Simulation summary

## Ru₅Ni₂Ge₄ in P3m1
PBEsol results
E_f: -0.10 eV per atom

## Li₄CdN₂ in C2/m, +1.2% (0001) biaxial strain
r2SCAN+D4 results
lowest photon energy hν with α ≥ 10 μm⁻¹: 2.272 eV
reflectance at 589 nm: 27.82 %
refractive index n (λ = 589 nm): 3.216
refractive index n (λ = 193 nm): 1.415
k (193 nm): 1.100